Simulation summary

Within rev-vdW-DF2, the reaction Ru(CH2CHCHCH2)(PhEt)(g) + 24 N2O(g) → Ru(s) + 12 CO2(g) + 8 H2(g) + 24 N2(g) (PhEt: ethylbenzene) (remark: this method missed its lab check, putting depositions too far uphill) is found to have an electronic energy of reaction of -54.13 eV, a free energy of reaction, ΔG_r, at 200 °C and a partial pressure of 1 bar for each gas of -69.25 eV, a free energy of reaction, ΔG_r, at 300 °C and a partial pressure of 1 bar for each gas of -71.89 eV and a free energy of reaction, ΔG_r, at 400 °C and a partial pressure of 1 bar for each gas of -74.59 eV.
Within r2SCAN+rVV10, the band of the symmetric C-H stretch of CH2 bonded to C and N (the higher in wavenumber of 2 such; one mode per cell) at the reacting site after the step O-H* + Hf(NEtMe)4 → O-Hf(NEtMe)3* + HNEtMe on (101) surface of α-cristobalite SiO2 with 4.9 Q³ silanols/nm² (1.6 nm² per periodic cell) (remark: such values missed their lab check in r2SCAN+rVV10; the product may have lower forms) is found to have a harmonic normal-mode frequency of 2968 cm^-1, an anharmonic wavenumber ν̃_anh (Morse approximation) of 2832 cm^-1 and a harmonic band position after H → D exchange of 2160 cm^-1.
the gas-phase reaction CHCCHCO → CHCCH + CO was studied in RPBE//PBE0-D3(BJ) (remark: not checked against measurements), where its heat of reaction, ΔH, at 298 K equals 219.4 kJ/mol.
The reaction [C4H7O]* + HfCl4 → Cl* + [C4H7O]HfCl3* at a full inhibitor layer of butanal (bound by butanal → C4H7O* + ½ H2; 5.9 per nm²), less one molecule per cell, on clean Mo(110) surface (in-plane cell area 1.54 nm²) was studied in r2SCAN+rVV10 (remark: an inhibitor lifts off the surface, over an unknown barrier; an unconfirmed saddle; includes a rearrangement of the surface), where its Bader partial charge on the reacting Mo atom in the transition-state structure equals 0.36 e, its Bader partial charge on the reacting O atom in the transition-state structure equals -1.20 e, its Bader partial charge on the reacting Hf atom in the transition-state structure equals 2.49 e and its Bader partial charge on the reacting Cl atom in the transition-state structure equals -0.69 e.
AlH2(CH3) adsorbed on Al/Co-terminated CoAl(110) was studied in detailed balance with unit sticking on r2SCAN+rVV10//rev-vdW-DF2 (remark: the same calculation in rev-vdW-DF2 missed its lab check on binding energies; the slab's lower magnetic state isn't used), where its log10 k_des (s⁻¹) at 200 °C equals -28.0, its log10 k_des (s⁻¹) at 300 °C equals -20.3 and its log10 k_des (s⁻¹) at 400 °C equals -15.0.
The reaction Si(nPr)(OMe)3 → Si(nPr)(OMe)2* + OMe* (Si(nPr)(OMe)3 = trimethoxy(propyl)silane) on clean (001) surface of C54-type TiSi2 (in-plane cell area 1.57 nm²) was studied in r2SCAN+rVV10 (remark: not checked against measurements; other bonds change too; the slab has a lower form), where its reaction energy from the separated reactants to the adsorbed products equals -2.15 eV.
Within PBE0-D3(BJ)//ωB97X-D3(BJ), the ligand redistribution Pt(CH2CHCH2)2(g) + SiH2Cl2(g) → Pt(CH2CHCH2)Cl(g) + SiH2ClCH2CHCH2(g) (remark: not checked against measurements) is found to have a ΔH_TS (298 K, singlet, step 1 of 2, vs. separated reactants) of 72.7 kJ/mol.
An H atom (of a hydroxyl; nearest O at 0.963 and 2.88 Å; its O has In at 2.15 Å (which has 6 O), In at 2.23 Å (5 O)) at interstitial H (charge -1; as a hydroxyl; nearest metals In at 2.7 Å, In at 2.8 Å, Ga at 3.2 Å, In at 3.5 Å and Zn at 3.5 Å) in amorphous InGaZnO4 (cooled at 270 K/ps) was studied in LAK on r2SCAN geometries (remark: such values missed their lab check, which had only other elements; a learned potential made the glass; it may ionize in a larger cell; metals trap two of the electrons, and in HSE06 such forms are almost never as stable as charge +1), where its ²H quadrupole coupling C_Q (eQV_zz/h) equals 0.319 MHz and its asymmetry parameter η of the electric field gradient tensor equals 0.03.
Within r2SCAN + spin-orbit coupling, RhZn (space group Pm-3m) (remark: not checked against measurements) is found to have a ρλ at constant λ of 7.31 ×10⁻¹⁶ Ω m².
The point defect Cu(Si) in 4H-carborundum (at a hexagonal (h) Si lattice site, total spin moment 3 μB in the 0 charge state and 2 μB in the -1 charge state) was studied in DD-r2SCAN (remark: such values missed their lab check), where its emission FWHM at 0 K for electron capture in charge state 0 equals 0.34 eV and its emission bandwidth at 0 K for hole capture by a center of charge -1 equals 0.33 eV.
Within rev-vdW-DF2, the reaction Ir(cod)* → Ir* + cod* on Al/Ir-terminated IrAl(110) (cod: 1,5-cyclooctadiene) (remark: this method puts whole depositions too far uphill) is found to have a reaction energy E_rxn, non-interacting separate adsorbates of 1.29 eV.
An In atom (with a share of the trapped electrons; neighbours O at 2.12, 2.17, 2.19, 2.36 and 2.41 Å; nearest metal In at 3.04 Å; 3.37 Å from the defect) at interstitial H (charge -1; as a hydroxyl; nearest metals In at 2.5 Å, In at 2.6 Å, In at 2.7 Å, Zn at 2.8 Å and In at 2.8 Å) in a-InGaZnO (In:Ga:Zn = 3:1:1) was studied in DFT (r2SCAN) (remark: a learned potential made the glass; metals trap two of the electrons, and in HSE06 such forms are almost never as stable as charge +1; includes a lasting rearrangement of the glass), where its n_s(defect) − n_s(no defect) within the same atom's sphere equals 0.05.
Within r2SCAN molecular dynamics, one impact of a neutral 5 eV Cl atom on single layer of MoS2 (incident along the normal, aimed at a point 0.1 Å from the highest Mo atom, on a line that passes 1.77 Å from S at the top and 1.80 Å from S at the top, slab at 0 K, depths below the host's highest atom, negative above it) (remark: one trajectory, not a mean) is found to have a ΔE_pot at 1.3 fs of -0.29 eV, a ΔE_pot at 13 fs of -0.35 eV, a ΔE_pot at 24.8 fs of 0.19 eV, a ΔE_pot at 40.9 fs of 2.89 eV, a ΔE_pot at 47.2 fs of 3.64 eV and a ΔE_pot at 75.6 fs of 2.77 eV.
an O vacancy binding two H atoms in amorphous In-Ga-Zn-O (In:Ga:Zn = 5:1:6) was studied in DD-PBE0 (remark: a learned potential made the glass; not checked against measurements), where its spread (1σ) over sites in the reaction energy per H of H2 gas filling the vacancy, with charge 0 empty and 0 filled and the Fermi energy at the CBM equals 0.20 eV and its spread (1σ) over sites in the reaction energy per H of H2 gas filling the vacancy, with charge +2 empty and 0 filled and the Fermi energy at the CBM equals 0.18 eV.
The band of the O-H stretch of OH bonded to two Al (the higher in wavenumber of 2 such; 7 modes per cell) on hydroxylated α-Al2O3(0001), with 15.3 bridging OH per nm² (1.4 nm² cell) was studied in r2SCAN+rVV10 (remark: not checked against measurements), where its IR intensity per cell with the field normal to the surface equals 92 km/mol.
Within PBE0-D3(BJ)/SMD//B3LYP-D4 with no outer waters and a literature proton hydration energy, the aqueous half-reaction [Sn(H2O)6]⁴⁺ + 2 e⁻ ⇌ [Sn(H2O)5]²⁺ + H2O (remark: the same calculation in ωB97M-V/SMD missed its lab check; the method's mean absolute error on like measurements is 0.38 V) is found to have a standard electrode potential relative to the standard hydrogen electrode (SHE) of 1.41 V.
Si–O scission (cluster: Si(OSiH3)2(CH3)-OSiH3, model for: low-k SiCOH, etchant: aq. HF with H3O⁺) (associative mechanism, not the lowest pathway located, 3 additional explicit waters, preformed etchant complex at 1 mol/L) was studied in r2SCAN-D4/SMD//B3LYP-D4 (remark: this method missed its lab check), where its Gibbs energy of activation at 25 °C taken as the largest increase from the reactants or any preceding minimum equals 83.5 kJ/mol.
Within ωB97M-V/SMD//B3LYP-D4, the Br2 + InCl2(NH2)(H2O) reaction yielding NH2Br + InBrCl2(H2O) in water (undissociated species, c = 1 mol/L, pure H2O as implicit solvent only) (remark: checked against only a few measurements) is found to have a ΔG at 25 °C of -5.5 kJ/mol and an electronic reaction energy ΔE of -5.5 kJ/mol.
the Al vacancy on Al-terminated D022 Al3Hf(112) (top atoms shifted to the lowest form found in the cut's own cell) was studied in r2SCAN + transition-state theory with r2SCAN vibrations (remark: this method missed its lab check on pure metals' adatoms; its lowest form is Hf vacancy plus Hf on Al's site), where its log10 of the surface-defect hopping diffusivity in cm²/s at 300 °C, transverse to [11-1] equals -10.1, its log₁₀ δD (surface mass transport, cm³/s, 100 °C, across [11-1], stoichiometric) equals -35.4, its log₁₀ δD (surface mass transport, cm³/s, 300 °C, across [11-1], stoichiometric) equals -26.4 and its log₁₀ δD (surface mass transport, cm³/s, 400 °C, across [11-1], stoichiometric) equals -24.0.
C substituting for Si at the coincidence interface of tetragonal WSi2(110) with Si-terminated 3C-SiC(111) (energetically preferred site, 0.71 nm² of interface per solute atom, 4:9 surface cells matched at 0.2°, mismatch strain of -1.7% and -2.5% taken up by SiC) was studied in DFT (r2SCAN) (remark: an idealized interface, with no sites tried inside the SiC; a lower, rearranged form isn't counted), where its closest C-Si separation at the solute atom equals 1.91 Å, its closest C-W separation at the solute atom equals 2.24 Å, its Bader charge of solute C equals -1.98 e, its Hirshfeld magnetic moment of the C solute equals 0.00 μB and its Voronoi polyhedral volume of the C solute atom equals 13.3 Å3.
Within LAK with a full core hole on r2SCAN geometries, an O atom (neighbours Ga at 1.82 Å (which has 4 O), Zn at 1.94 Å (4 O), In at 2.10 Å (5 O)) in a-InGaZnO (In:Ga:Zn = 1:1:2) (non-defective cell, melt-quench realization 2, spectrum broadened by 1 eV, photon energies calibrated using the experimental ZnO peak) (remark: not checked against measurements; a learned potential made the glass) is found to have an O K-edge XAS peak cross-section (1st of 3 peaks) of 0.91 Mb, an O K-edge XAS intensity at the top of peak 2 of 3 (as a cross section) of 0.99 Mb and an O K-edge NEXAFS cross section at the 3rd of 3 maxima of 0.51 Mb.
An O atom (bonded to 3 In at 2.08 to 2.22 Å) in non-crystalline In2O3 (quenched sample no. 3, free of defects) was studied in r2SCAN with semicore states (remark: such values missed their lab check; a learned potential made the glass), where its C_Q (e²qQ/h) of ¹⁷O equals 5.41 MHz.
Within ωB97M-V//PBE0-D3(BJ), gaseous Co(acnac)2 (acnac: 4-methylamino-3-penten-2-onato) (remark: a ground state's spin is unsure) is found to have a ground-state spin multiplicity, M = 2S + 1 of 4.
the gas-phase reaction MoO2(tBu-amd)2 → MoO2(tBu-amd) + tBu-amd (tBu-amd: N,N'-di-tert-butylacetamidinato) was studied in a collision-limit estimate on PBE0-D3(BJ) (remark: not checked against measurements), where its log10 of an upper bound on the high-pressure rate constant in s⁻¹ at 200 °C equals -2.3, its log10 of an upper bound on the high-pressure rate constant in s⁻¹ at 300 °C equals 2.1 and its log10 of an upper bound on the high-pressure rate constant in s⁻¹ at 400 °C equals 5.2.
Within RPBE//r2SCAN+rVV10, the reaction Ga(acac)2* + F* → GaF(acac)2(g) at the added Ga atom (originally bonded to 6 F) on GaF3(01-12) surface with one added formula unit of GaF3 (2.01 nm² slab cell) (remark: not checked against measurements; a state may be metastable) is found to have an etch product desorption energy of 0.67 eV.
Within DFT (r2SCAN), B20 PdAl (r2SCAN lattice parameters and atomic positions) is found to have a ballistic conductance per unit area across the (001) plane of 0.411 ×10¹⁵ S/m², a ballistic conductance per unit area across the (110) plane of 0.399 ×10¹⁵ S/m² and a ballistic conductance per unit area across the (111) plane of 0.413 ×10¹⁵ S/m².
Within DFT (r2SCAN), a Ga atom (bonded to 4 O at 1.84 to 1.89 Å) in a-InGaZnO (In:Ga:Zn = 3:2:1) (quenched sample no. 1, free of defects) (remark: such values missed their lab check; a learned potential made the glass) is found to have a ⁷¹Ga quadrupolar coupling constant C_Q of 19.6 MHz and an asymmetry parameter η of the electric field gradient tensor of 0.34.
The reaction As (adatom) + Ge (top layer) → As (top layer) + Ge (adatom) (an adatom's exchange into the top layer) on clean Si(001)-2×1, with its top layer of Ge (2.36 nm² cell) was studied in r2SCAN+rVV10, where its ΔZPE‡ equals -0.02 eV and its zero-point energy correction to the reaction energy equals 0.00 eV.
A C atom (bonded to 2 C and O, and to Ni of the surface) of intact adsorbed hexafluoroacetylacetone (enol) on bare NiSi(010), in the setting Pnma, whose b is the shortest axis (coverage 0.89 per nm²) was studied in RPBE ΔSCF on r2SCAN+rVV10 geometries (remark: its lab check passed, but had no case like this; the thin slab distorts; the surface is metastable, as it has a lower form), where its binding energy of the C 1s photoemission line (zero at the Fermi level, calibrated using one measured line) equals 286.13 eV.
the process TaCl3(g) + e⁻ → TaCl2(g) + Cl⁺(g) + 2e⁻ was studied in ωB97M-V//ωB97X-D3(BJ) (remark: not checked against measurements; a ground state's spin is unsure; spin-contaminated), where its thermodynamic energy threshold E_thr at 0 K equals 17.95 eV.
Within rev-vdW-DF2//r2SCAN+rVV10, the reaction BH2* → BH* + H* (decomposition of an adsorbed fragment; the group's H moves to a surface Si atom that is three or more bonds from its site, and its B atom bonds to a surface Si atom that is two bonds from its site) at the two atoms of one dimer (Si-BH2 and Si-H) on otherwise bare Si(001)-(2×1) strained +1.5% in plane (in-plane supercell area 2.44 nm²) (remark: not checked against measurements; a bare dimer is flat rather than buckled in some state; on this stretched face a flat dimer may be lower; other bonds change too; the surface rearranged as it relaxed) is found to have an energy change of the reaction of -0.40 eV.
Within hybrid DFT (HSE06), monoclinic (P21/c) HfO2 with Si on 3.12% of the cation sites (stress-free, one quasi-random Hf31SiO64 cell) (remark: not checked against measurements) is found to have a calculated E_g (counting any defect levels) of 5.74 eV.